| formula | space group | theory | result |
|---|---|---|---|
| TiTa3C | Pm | r²SCAN | cohesive energy of the solid 7.59 eV atom⁻¹; DOS at E_F 0.815 per eV per atom |
| LiScCrAs₂ | No. 62 | r2SCAN+rVV10 | cohesive energy of the solid 3.98 eV atom⁻¹ |
| Ba₂WPN₅ | No. 62 | r²SCAN | cohesive energy of the solid 5.38 eV atom⁻¹ |
| Be₂AlGe₂N₅ | No. 4 | r²SCAN | cohesive energy of the solid 5.22 eV atom⁻¹ |
| Y₆TiF₂₂ | No. 2 | r2SCAN+rVV10 | cohesive energy of the solid 6.10 eV atom⁻¹ |